{"compound": "the reaction SiI3N(CH3)2* → N(CH3)2* + SiI3* on Mo/Si-terminated tetragonal MoSi2(110)", "method": "harmonic transition-state theory on rev-vdW-DF2", "remark": "this method missed its lab check on barriers", "log10 k_fwd (s⁻¹) at 200 °C": 1.8, "log10 k_fwd (s⁻¹) at 300 °C": 3.7, "log10 k_fwd (s⁻¹) at 400 °C": 5.1, "log10 kb (s⁻¹ per site, unit coverages) at 300 °C": -0.4, "log₁₀ of the surface reaction probability per collision from the gas phase at 300 °C": 0.0}
{"compound": "the reaction Ti(CH3)2* + H* → Ti(CH3)* + CH4* on Si/Ti-terminated C54-TiSi2(131) (axes a < b < c)", "method": "harmonic transition-state theory on optB88-vdW//rev-vdW-DF2", "remark": "the same calculation in rev-vdW-DF2 missed its lab check on barriers; the saddle is only one stage's, and another may be higher; DFT didn't follow the whole path", "log10 of the forward rate constant in s⁻¹ at 200 °C, per site at unit coverages": -1.7, "log10 of the forward rate constant in s⁻¹ at 300 °C, per site at unit coverages": 0.9, "log10 of the forward rate constant in s⁻¹ at 400 °C, per site at unit coverages": 2.8, "log10 kb (s⁻¹ per site, unit coverages) at 300 °C": 5.8}
{"compound": "reaction AlH3(N(CH3)3)* → AlH2(N(CH3)3)* + H* on Al-terminated RuAl(100) precovered with 3.1 (Cp) per nm²", "system": "surface cell area 1.61 nm²", "method": "harmonic transition-state theory on rev-vdW-DF2", "remark": "this method missed its lab check on clean surfaces' barriers; may be too fast, as any rise to the separated fragments isn't counted", "log10 k_fwd (s⁻¹) at 200 °C": 1.8, "log10 k_fwd (s⁻¹) at 300 °C": 3.9, "log10 k_fwd (s⁻¹) at 400 °C": 5.4, "log10 of the reactive sticking probability at 300 °C, assuming no blocking by the layer": -5.0}
{"compound": "surface reaction MoO₂Br₂(a) → MoOBr₂(a) + O(a) on the Si termination of Mo₃Si(110) in the presence of 8.9 preadsorbed Si atoms per nm²", "system": "surface cell area 1.35 nm²", "method": "harmonic transition-state theory on optB88-vdW//rev-vdW-DF2", "remark": "the same calculation in rev-vdW-DF2 missed its lab check on clean surfaces' barriers; may be too fast, as any rise to the separated fragments isn't counted", "log10 k_fwd (s⁻¹) at 200 °C": 10.0, "log10 k_fwd (s⁻¹) at 300 °C": 10.5, "log10 k_fwd (s⁻¹) at 400 °C": 10.9, "log₁₀ of the surface reaction probability per collision from the gas phase at 300 °C": 0.0}
{"compound": "N₂H₄* dissociation to 2 NH₂* on Ir(111) pre-covered with 7.8 Cl atoms/nm²", "system": "surface cell area 1.03 nm²", "method": "harmonic transition-state theory on RPBE//rev-vdW-DF2", "remark": "the layer rearranges into a higher form than its reference, and a lower one may exist; the search may have missed a lower arrangement of the layer; the saddle is mainly another motion than the bond's breaking", "log10 k_fwd (s⁻¹) at 200 °C": 3.6, "log10 k_fwd (s⁻¹) at 300 °C": 5.5, "log10 k_fwd (s⁻¹) at 400 °C": 6.9, "log10 kb (s⁻¹ per site, unit coverages) at 300 °C": 8.6}
{"compound": "reaction Al(CH3)2(Cp)* → Al(CH3)(Cp)* + CH3* on Al-terminated D023-ZrAl3(110)", "method": "harmonic transition-state theory on RPBE//rev-vdW-DF2", "remark": "the saddle has no imaginary mode on a rigid slab", "log10 k_fwd (s⁻¹) at 200 °C": 12.4, "log10 k_fwd (s⁻¹) at 300 °C": 12.4, "log10 k_fwd (s⁻¹) at 400 °C": 12.4, "log10 kb (s⁻¹ per site, unit coverages) at 300 °C": 8.7, "log₁₀ of the surface reaction probability per collision from the gas phase at 300 °C": -5.9}
{"compound": "dissociation of adsorbed SiH₃SiH₂SiH₂ to adsorbed SiH₃SiH₂ and SiH₂ on Si-terminated HfSi(210) (lattice constants b < c < a)", "method": "harmonic transition-state theory on rev-vdW-DF2", "remark": "this method missed its lab check on barriers; an adsorbate has partly split; the saddle has no imaginary mode on a rigid slab", "log10 k_fwd (s⁻¹) at 200 °C": 11.0, "log10 k_fwd (s⁻¹) at 300 °C": 11.4, "log10 k_fwd (s⁻¹) at 400 °C": 11.6, "log10 kb (s⁻¹ per site, unit coverages) at 300 °C": 8.8}
{"compound": "the reaction Ru(CH2CHCH2)2* → Ru(CH2CHCH2)(CH2CHCH)* + H* on Ru(0001)", "method": "harmonic transition-state theory on RPBE//rev-vdW-DF2", "log10 k_fwd (s⁻¹) at 200 °C": 10.6, "log10 k_fwd (s⁻¹) at 300 °C": 11.0, "log10 k_fwd (s⁻¹) at 400 °C": 11.3, "log10 kb (s⁻¹ per site, unit coverages) at 300 °C": 5.5}
{"compound": "reaction Sc(acac)3* → Sc(acac)2* + acac* on Al/Sc-terminated Al3Sc(111) precovered with 2.5 CH3CH(CH2)CH3 per nm²", "system": "2.03 nm² cell, acac: acetylacetonate", "method": "harmonic transition-state theory on optB88-vdW//rev-vdW-DF2", "remark": "the same calculation in rev-vdW-DF2 missed its lab check on clean surfaces' barriers; the layer rearranges into a higher form than its reference, and a lower one may exist; no saddle, and the path may rise further; may be too fast, as any rise to the separated fragments isn't counted", "log10 k_fwd (s⁻¹) at 200 °C": -6.8, "log10 k_fwd (s⁻¹) at 300 °C": -3.2, "log10 k_fwd (s⁻¹) at 400 °C": -0.7, "log10 of the reactive sticking probability at 300 °C, assuming no blocking by the layer": -1.9}
{"compound": "the reaction Rh(acac)(cod)* → Rh(acac)* + cod* on Rh(111) precovered with 5.1 O per nm²", "system": "1.57 nm² cell, acac: acetylacetonate, cod: 1,5-cyclooctadiene", "method": "harmonic transition-state theory on optB88-vdW//rev-vdW-DF2", "remark": "the same calculation in rev-vdW-DF2 missed its lab check on clean surfaces' barriers; the barrier may be far too high, as the path may not begin at the reactant's lowest pose; only an estimate, as no saddle converged; may be too fast, as any rise to the separated fragments isn't counted", "log10 k_fwd (s⁻¹) at 200 °C": -6.1, "log10 k_fwd (s⁻¹) at 300 °C": -2.6, "log10 k_fwd (s⁻¹) at 400 °C": -0.1}
{"compound": "the reaction HCHO* → HCO* + H* on Mo(110) precovered with 12.5 CO per nm²", "system": "1.12 nm² cell", "method": "harmonic transition-state theory on r²SCAN+rVV10//rev-vdW-DF2", "remark": "the same calculation in rev-vdW-DF2 missed its lab check on clean surfaces' barriers; the barrier may be too high, as the path starts above the reactants' lowest state", "log10 k_fwd (s⁻¹) at 200 °C": 8.7, "log10 k_fwd (s⁻¹) at 300 °C": 9.5, "log10 k_fwd (s⁻¹) at 400 °C": 10.1, "log10 kb (s⁻¹ per site, unit coverages) at 300 °C": 3.2}
{"compound": "the reaction NbF5* → NbF4* + F* on Si-terminated NbSi2(10-12) precovered with 3.3 N(CH3)2 per nm²", "system": "1.53 nm² cell", "method": "harmonic transition-state theory on RPBE//rev-vdW-DF2", "remark": "the surface itself rearranges; an adsorbed state may be short-lived; the search may have missed a lower arrangement of the layer; may be too fast, as any rise to the separated fragments isn't counted; the reactant is unbound in this method, so this means little", "log10 k_fwd (s⁻¹) at 200 °C": 12.7, "log10 k_fwd (s⁻¹) at 300 °C": 12.7, "log10 k_fwd (s⁻¹) at 400 °C": 12.7}
{"compound": "ligand loss from adsorbed Al(N(CH₃)₂) yielding one Al adatom and adsorbed N(CH₃)₂ on Al-terminated Ni₂Al₃(101̄1)", "method": "harmonic transition-state theory on r²SCAN+rVV10//rev-vdW-DF2", "remark": "the same calculation in rev-vdW-DF2 missed its lab check on barriers", "log10 k_fwd (s⁻¹) at 200 °C": 4.0, "log10 k_fwd (s⁻¹) at 300 °C": 5.7, "log10 k_fwd (s⁻¹) at 400 °C": 6.9, "log10 kb (s⁻¹ per site, unit coverages) at 300 °C": 1.6}
{"compound": "reaction SiH3N(CH3)2* → N(CH3)2* + SiH3* on Co/Si-terminated CoSi(100) precovered with 3.4 N(CH3)2 per nm²", "system": "surface cell area 1.17 nm²", "method": "harmonic transition-state theory on r²SCAN+rVV10//rev-vdW-DF2", "remark": "the same calculation in rev-vdW-DF2 missed its lab check on clean surfaces' barriers; the layer rearranges into a higher form than its reference, and a lower one may exist; it may split as it lands; the barrier may be too high, as the path starts above the reactants' lowest state; the slab's lower magnetic state isn't used; may be too fast, as any rise to the separated fragments isn't counted", "log10 k_fwd (s⁻¹) at 200 °C": -3.0, "log10 k_fwd (s⁻¹) at 300 °C": -0.3, "log10 k_fwd (s⁻¹) at 400 °C": 1.7}
{"compound": "step NH₃* + O* → NH₂* + OH* on NiAl(100) with Al termination", "method": "harmonic transition-state theory on r²SCAN+rVV10//rev-vdW-DF2", "remark": "the same calculation in rev-vdW-DF2 missed its lab check on barriers; a lower minimum lies just before the saddle", "log10 of the forward rate constant in s⁻¹ at 200 °C, per site at unit coverages": 13.0, "log10 of the forward rate constant in s⁻¹ at 300 °C, per site at unit coverages": 13.1, "log10 of the forward rate constant in s⁻¹ at 400 °C, per site at unit coverages": 13.0}
{"compound": "reaction SiH2Cl2* → SiH2Cl* + Cl* on Ni-terminated δ-Ni2Si(100) (axes b < a < c) precovered with 5.7 Cl per nm²", "system": "surface cell area 1.05 nm²", "method": "harmonic transition-state theory on rev-vdW-DF2", "remark": "this method missed its lab check on clean surfaces' barriers; the layer rearranges into a higher form than its reference, and a lower one may exist; the barrier may be too high, as the path starts above the reactants' lowest state", "log10 k_fwd (s⁻¹) at 200 °C": 4.7, "log10 k_fwd (s⁻¹) at 300 °C": 6.1, "log10 k_fwd (s⁻¹) at 400 °C": 7.1}
{"compound": "reaction Co(tmeda)(C2H4)* → Co(C2H4)* + tmeda* on Co(0001)", "system": "tmeda: tetramethylethylenediamine", "method": "harmonic transition-state theory on r²SCAN+rVV10//rev-vdW-DF2", "remark": "the same calculation in rev-vdW-DF2 missed its lab check on barriers; its magnetic state may differ from rev-vdW-DF2's; the barrier may be too low, as DFT didn't follow the whole path", "log10 k_fwd (s⁻¹) at 200 °C": 1.2, "log10 k_fwd (s⁻¹) at 300 °C": 3.3, "log10 k_fwd (s⁻¹) at 400 °C": 4.7, "log10 kb (s⁻¹ per site, unit coverages) at 300 °C": 4.1}
{"compound": "elementary step Pt(acac)2* → Pt(CH₃C(O)CHC(CH₂)O)(acac)* + H* over Pt(111)", "system": "acac: acetylacetonate", "method": "harmonic transition-state theory on r²SCAN+rVV10//rev-vdW-DF2", "remark": "the same calculation in rev-vdW-DF2 missed its lab check on barriers", "log10 k_fwd (s⁻¹) at 200 °C": 7.0, "log10 k_fwd (s⁻¹) at 300 °C": 7.9, "log10 k_fwd (s⁻¹) at 400 °C": 8.5, "log10 kb (s⁻¹ per site, unit coverages) at 300 °C": 3.1, "log₁₀ of the surface reaction probability per collision from the gas phase at 300 °C": 0.0}
{"compound": "Cu(C₂H₅)* → Cu(C₂H₄)* + H* step on the (101) face of Al/Cu-terminated θ-CuAl₂", "method": "harmonic transition-state theory on optB88-vdW//rev-vdW-DF2", "remark": "the same calculation in rev-vdW-DF2 missed its lab check on barriers", "log10 k_fwd (s⁻¹) at 200 °C": 2.7, "log10 k_fwd (s⁻¹) at 300 °C": 4.5, "log10 k_fwd (s⁻¹) at 400 °C": 5.8, "log10 kb (s⁻¹ per site, unit coverages) at 300 °C": 6.5}
{"compound": "elementary step CoH(PF₃)₄* ⟶ CoH(PF₃)₃* + PF₃* on CoSi₂(111) (Si termination) precovered with 4.0 CH₃/nm²", "system": "surface cell area 1.49 nm²", "method": "harmonic transition-state theory on optB88-vdW//rev-vdW-DF2", "remark": "the same calculation in rev-vdW-DF2 missed its lab check on clean surfaces' barriers; the barrier may be too high, as the path starts above the reactants' lowest state; the layer rearranges into a higher form than its reference, and a lower one may exist; may be too fast, as any rise to the separated fragments isn't counted", "log10 k_fwd (s⁻¹) at 200 °C": -4.8, "log10 k_fwd (s⁻¹) at 300 °C": -1.6, "log10 k_fwd (s⁻¹) at 400 °C": 0.7, "log10 of the reactive sticking probability at 300 °C, assuming no blocking by the layer": -12.3}
{"compound": "AlCl₃* → AlCl₂* + Cl* on the Al-terminated Al₃Ta(110) surface with 8.6 CH₃O/nm² preadsorbed", "system": "surface cell area 1.4 nm²", "method": "harmonic transition-state theory on rev-vdW-DF2", "remark": "this method missed its lab check on clean surfaces' barriers; the surface itself rearranges; the layer rearranges into a lower form than its reference; it may split as it lands; the saddle has no imaginary mode on a rigid slab; counts from the reactant's rearranged layer; the top may be too high, as its layer is in a higher form than the reactant's; may be too fast, as any rise to the separated fragments isn't counted", "log10 k_fwd (s⁻¹) at 200 °C": -5.8, "log10 k_fwd (s⁻¹) at 300 °C": -3.0, "log10 k_fwd (s⁻¹) at 400 °C": -1.0}
{"compound": "the reaction SiFN(CH3)2* → N(CH3)2* + SiF* on Si-terminated Mo5Si3(110)", "method": "harmonic transition-state theory on rev-vdW-DF2", "remark": "this method missed its lab check on barriers", "log10 k_fwd (s⁻¹) at 200 °C": 1.5, "log10 k_fwd (s⁻¹) at 300 °C": 3.3, "log10 k_fwd (s⁻¹) at 400 °C": 4.5, "log10 kb (s⁻¹ per site, unit coverages) at 300 °C": 2.3}
{"compound": "the reaction Pt(CH3)2(CO)2* → Pt(CH3)2(CO)* + CO* on Si-terminated PtSi(011) (axes b < a < c) precovered with 17.7 Pt per nm²", "system": "1.58 nm² cell", "method": "harmonic transition-state theory on rev-vdW-DF2", "remark": "this method missed its lab check on clean surfaces' barriers; an adsorbed state may be short-lived; it may split as it lands; may be too fast, as any rise to the separated fragments isn't counted", "log10 k_fwd (s⁻¹) at 200 °C": 11.7, "log10 k_fwd (s⁻¹) at 300 °C": 11.9, "log10 k_fwd (s⁻¹) at 400 °C": 12.0}
{"compound": "TaNI₃_ad → TaI₃_ad + N_ad on TaN(101̄1) (ε phase, N termination)", "method": "harmonic transition-state theory on r²SCAN+rVV10//rev-vdW-DF2", "remark": "the same calculation in rev-vdW-DF2 missed its lab check on barriers", "log10 k_fwd (s⁻¹) at 200 °C": -16.2, "log10 k_fwd (s⁻¹) at 300 °C": -11.1, "log10 k_fwd (s⁻¹) at 400 °C": -7.6, "log10 kb (s⁻¹ per site, unit coverages) at 300 °C": -5.8}
{"compound": "reaction AlH3(N(CH3)3)* → AlH2(N(CH3)3)* + H* on Al-terminated Al3Ti(110) precovered with 3.6 CH3CH(CH3)O per nm²", "system": "surface cell area 1.4 nm²", "method": "harmonic transition-state theory on RPBE//rev-vdW-DF2", "remark": "the layer rearranges into a higher form than its reference, and a lower one may exist; may be too fast, as any rise to the separated fragments isn't counted; the reactant is unbound in this method, so this means little", "log10 k_fwd (s⁻¹) at 200 °C": 13.0, "log10 k_fwd (s⁻¹) at 300 °C": 13.1, "log10 k_fwd (s⁻¹) at 400 °C": 13.1}
{"compound": "reaction Ti(N(CH3)2)2Cl* → Ti(N(CH3)2)Cl* + N(CH3)2* on N/Ti-terminated TiN(100)", "method": "harmonic transition-state theory on rev-vdW-DF2", "remark": "this method missed its lab check on barriers", "log10 k_fwd (s⁻¹) at 200 °C": -3.2, "log10 k_fwd (s⁻¹) at 300 °C": -0.3, "log10 k_fwd (s⁻¹) at 400 °C": 1.7, "log10 kb (s⁻¹ per site, unit coverages) at 300 °C": 6.0}
{"compound": "H transfer from adsorbed H₂O₂ to adsorbed acac, giving Hacac* + OOH*, on Cu(111)", "system": "Hacac: acetylacetone (enol), acac: acetylacetonate", "method": "harmonic transition-state theory on RPBE//rev-vdW-DF2", "remark": "a lower minimum lies just before the saddle", "log10 of the forward rate constant in s⁻¹ at 200 °C, per site at unit coverages": 10.9, "log10 of the forward rate constant in s⁻¹ at 300 °C, per site at unit coverages": 10.7, "log10 of the forward rate constant in s⁻¹ at 400 °C, per site at unit coverages": 10.7}
{"compound": "the reaction CO* → C* + O* on Si-terminated tetragonal WSi2(112) precovered with 9.6 CO per nm²", "system": "1.24 nm² cell", "method": "harmonic transition-state theory on RPBE//rev-vdW-DF2", "remark": "the surface itself rearranges; an adsorbed state may be short-lived; the layer has a lower arrangement that the search missed; the search may have missed a lower arrangement of the layer; may include a further rebuilding of the surface; the layer is metastable; the reactant is unbound in this method, so this means little", "log10 k_fwd (s⁻¹) at 200 °C": -4.3, "log10 k_fwd (s⁻¹) at 300 °C": -1.4, "log10 k_fwd (s⁻¹) at 400 °C": 0.6}
{"compound": "reaction Si2H6* → SiH3SiH2* + H* on Si-terminated MnP-type RhSi(011) (axes b < a < c) precovered with 4.4 CH2CHCH2 per nm²", "system": "surface cell area 1.58 nm²", "method": "harmonic transition-state theory on r²SCAN+rVV10//rev-vdW-DF2", "remark": "the same calculation in rev-vdW-DF2 missed its lab check on clean surfaces' barriers; an adsorbed state may be short-lived; the barrier may be too high, as the path starts above the reactants' lowest state; the layer rearranges into a higher form than its reference, and a lower one may exist; the saddle is mainly another motion than the bond's breaking", "log10 k_fwd (s⁻¹) at 200 °C": -0.3, "log10 k_fwd (s⁻¹) at 300 °C": 1.5, "log10 k_fwd (s⁻¹) at 400 °C": 2.8}
{"compound": "the reaction Co(CO)4* → Co(CO)3* + CO* on Al/Co-terminated CoAl(110) precovered with 4.4 H per nm²", "system": "0.91 nm² cell", "method": "harmonic transition-state theory on RPBE//rev-vdW-DF2", "remark": "it may split as it lands; may be too fast, as any rise to the separated fragments isn't counted", "log10 k_fwd (s⁻¹) at 200 °C": 12.4, "log10 k_fwd (s⁻¹) at 300 °C": 12.5, "log10 k_fwd (s⁻¹) at 400 °C": 12.5}
{"compound": "the reaction NiCp2* + H* → Ni(Cp)* + CpH* on Ni/Si-terminated NiSi(010) (axes b < a < c)", "method": "harmonic transition-state theory on r²SCAN+rVV10//rev-vdW-DF2", "remark": "the same calculation in rev-vdW-DF2 missed its lab check on barriers; the path may rise further; a much lower path may exist; only an estimate, as no saddle converged", "log10 of the forward rate constant in s⁻¹ at 200 °C, per site at unit coverages": -3.2, "log10 of the forward rate constant in s⁻¹ at 300 °C, per site at unit coverages": -0.4, "log10 of the forward rate constant in s⁻¹ at 400 °C, per site at unit coverages": 1.6, "log10 kb (s⁻¹ per site, unit coverages) at 300 °C": -23.1}
{"compound": "splitting of SiClOCH₃* into CH₃O* and SiCl* on the silicon-terminated (021) face of ZrSi₂ (c the shortest axis, b the longest)", "method": "harmonic transition-state theory on rev-vdW-DF2", "remark": "this method missed its lab check on barriers; the barrier may be too low, as DFT didn't follow the whole path", "log10 k_fwd (s⁻¹) at 200 °C": 6.2, "log10 k_fwd (s⁻¹) at 300 °C": 7.2, "log10 k_fwd (s⁻¹) at 400 °C": 7.9, "log10 kb (s⁻¹ per site, unit coverages) at 300 °C": 0.8}